DFT results

Ir<sub>4</sub>Rh<sub>5</sub>Ni (space group P4/mmm), -0.5% uniaxial strain along [001]
functional: MACE-MPA-0 (machine-learned potential)
E<sub>strain</sub>: 0.344 meV per atom
σ (uniaxial, tension positive): -1.587 GPa

Hf3Zn5 (space group Pmmm)
functional: DFT-PBEsol
cell volume per atom: 17 Å^3/atom

Mn<sub>2</sub>IrCo<sub>2</sub>PdGa<sub>2</sub> (space group P-4m2), at 4 GPa
functional: DFT-r2SCAN
DOS within ~0.2 eV of E<sub>F</sub>: 0.317 states/eV per atom
spin polarization around the Fermi energy: 31.49 %
highest spin magnetic moment among all atomic sites: 3.518 Bohr magnetons

Ge2S3H2 (space group R-3), at 3 GPa
functional: r2SCAN+D3(BJ)
cell volume per atom: 18 Å^3/atom

Li1 Na1 Se2 Zn1 (space group P3m1, no. 156)
functional: TASK
calculated E<sub>g</sub>: 2.7 eV

IrSnTe<sub>4</sub> (space group P2/m), P2/m order with 67% unlike pairs
functional: PET-MAD-S 1.6 (machine-learned potential)
E − E(C2/m ordering): -6.739 meV per atom

ordered ZrSe<sub>1.6</sub>Te<sub>0.4</sub> (space group P3m1), -3% biaxial strain in the (0001) plane, other dimensions held
functional: DFT-HSE06
calculated E<sub>g</sub>: 0.0 eV

C<sub>12</sub>H<sub>6</sub>Se<sub>6</sub> (space group C2/c), at 4 GPa
functional: rVV10
lowest optical phonon frequency at Γ (imaginary shown as negative): 48.43 1/cm